AM05 predicts that tantalum substituting for niobium in L12 NbRu3 (1 in 8) (remark: doubtful: it includes the strain energy of another functional's geometry) has an energy of substitution of -0.3 eV.
DFT-PBEsol predicts that Al substituting for B in LiBC4N4 [P-43m] (1 in 4) has an energy of substitution of 0.4 eV.
DFT-HSE06 predicts that Cd substituting for Ga in V4GaC2 [Cmcm] (1 in 6) (remark: doubtful: it includes the strain energy of another functional's geometry) has an energy of substitution of 2.1 eV.
rVV10 predicts that Si substituting for As in gray As [R-3m] (1 in 54) (remark: doubtful) has an energy of substitution of 0.3 eV.
MS1 gives Ge substituting for Sb (next to 4 Ga) in GaAlAsSb [P3m1] (1 in 9) (remark: doubtful: it includes the strain energy of another functional's geometry) an energy of substitution of 0.4 eV.
DFT (LDA) gives yttrium substituting for bismuth in zircon-type BVO (1 in 6) (remark: doubtful: it includes the strain energy of another functional's geometry) an energy of substitution of -7.2 eV.
DFT-HSE06 predicts that gallium substituting for aluminum (next to 5 Al and 6 Cu) in η2-AlCu (1 in 15) has an energy of substitution of 0.2 eV.
DFT-r2SCAN predicts that Pd substituting for Zr in ZrNi2Si2 [I4/mmm] (1 in 5) has an energy of substitution of 3.2 eV.
DFT-PBEsol gives boron substituting for carbon (site 3 of 5) in monoclinic Si6C5Ge [#6] (1 in 10) an energy of substitution of 0.3 eV.
vdW-DF2 gives Pb substituting for In in Li2AgInCl6 [R3] (1 in 4) (remark: doubtful: it includes the strain energy of another functional's geometry) an energy of substitution of 0.8 eV.
DFT-r2SCAN gives indium substituting for tin in cubic Mg4HfSnO8 [#216] (1 in 4) an energy of substitution of 2.5 eV.
SOGGA11 predicts that aluminum substituting for boron in tetragonal dicobalt boride (Co2B) [#140] (1 in 8) (remark: doubtful: it includes the strain energy of another functional's geometry) has an energy of substitution of 1.0 eV.
DFT-HSE06 gives sodium substituting for cadmium in monoclinic Cu2CdGeS3Se [#8] (1 in 4) (remark: doubtful: it includes the strain energy of another functional's geometry) an energy of substitution of 0.2 eV.
MACE-MPA-0 (machine-learned potential) predicts that sulfur substituting for arsenic (site 3 of 3) in trigonal Al6P2As3Sb [#156] (1 in 9) has an energy of substitution of -0.7 eV.
MACE-MPA-0+D3(BJ) (machine-learned potential) gives silicon substituting for aluminum (site 1 of 2) in orthorhombic aluminium titanate (Al2TiO5) [#36] (1 in 12) an energy of substitution of 1.0 eV.
vdW-DF3-opt1 gives Si substituting for N (site 1 of 5) in InAl5N5As [P3m1] (1 in 15) (remark: doubtful: it includes the strain energy of another functional's geometry) an energy of substitution of 4.3 eV.
DFT-r2SCAN predicts that zinc substituting for boron in hexagonal lithium borocarbide (LiBC) [#194] (1 in 18) has an energy of substitution of 5.3 eV.
DFT-HSE06 predicts that germanium substituting for tin in orthorhombic strontium stannate (SrSnO3) [#74] (1 in 6) has an energy of substitution of 0.3 eV.
BEEF-vdW predicts that aluminum substituting for silicon in monoclinic Ag4Si [#9] (1 in 6) (remark: doubtful: it includes the strain energy of another functional's geometry) has an energy of substitution of -0.1 eV.
DFT-HSE06 predicts that iodine substituting for bromine in orthorhombic RbKPdBr4 [#47] (1 in 16) has an energy of substitution of 0.4 eV.
DFT-HSE06 predicts that Sn substituting for Al (site 4 of 5) in InAl5As4Sb2 [P3m1] (1 in 20) (remark: doubtful: it includes the strain energy of another functional's geometry) has an energy of substitution of 1.5 eV.
vdW-DF3-opt2 gives Ga substituting for Sb in ZrPd2Sb [P63/mmc] (1 in 8) an energy of substitution of -0.4 eV.
DFT-r2SCAN gives aluminum substituting for palladium in MoSi2-type Ti2Pd [#139] (1 in 9) an energy of substitution of 0.8 eV.
BEEF-vdW gives bromine substituting for tellurium in tetragonal Ti5Te4 [#87] (1 in 12) (remark: doubtful: it includes the strain energy of another functional's geometry) an energy of substitution of 0.4 eV.
DFT-PBEsol gives gold substituting for aluminum in CaTi2O4-type magnesium aluminum oxide (1 in 12) an energy of substitution of 9.8 eV.
HSE06+D3(BJ) gives zinc substituting for antimony in stibioclaudetite (SbAsO3) [#14] (1 in 8) an energy of substitution of 2.0 eV.
PET-MAD-S 1.6+D3(BJ) (machine-learned potential) predicts that phosphorus substituting for selenium (site 2 of 3) in orthorhombic barium triselenide (BaSe3) [#18] (1 in 24) has an energy of substitution of 1.5 eV.
DFT-PBEsol gives gallium substituting for silicon in tetragonal SrRhGeSi2 [#107] (1 in 10) an energy of substitution of 0.2 eV.
rMS-RPBEl predicts that Si substituting for Al in Hf2PdAl3 [P63/mmc] (1 in 18) (remark: doubtful: it includes the strain energy of another functional's geometry) has an energy of substitution of -0.2 eV.
DFT-r2SCAN predicts that In substituting for Ge in Ti2Ge [I4/mcm] (1 in 8) has an energy of substitution of 2.3 eV.
DFT-r2SCAN gives antimony substituting for sulfur (site 1 of 3) in α′-gallium sesquisulfide [#9] (1 in 24) an energy of substitution of 2.4 eV.
DFT-HSE06 predicts that gold substituting for rhodium (next to 7 Mg, 6 Rh and 1 V) in rhombohedral Mg3VRh4 [#166] (1 in 16) has an energy of substitution of 0.5 eV.